DFT results

monoclinic ZrO$_2$ in P2$_1$/c, no. 14, complex of Zr-site Ti and Zr-site Ge, charge 0, atom: O with 1 Ge at 1.89 Å and 2 Zr at 2.20 to 2.23 Å, 1.9 Å from the defect by PBEsol ΔSCF on r²SCAN geometries (remark: such values missed their lab check) -> O 1s binding energy shift with respect to the corresponding site in the pristine bulk -0.11 eV, O 1s core-level binding energy shift relative to the average over O sites in the perfect crystal 0.12 eV